Computed values

According to r²SCAN, monoclinic Ti4B2N (space group C2/m) has an atomic volume of 11 Å³/atom.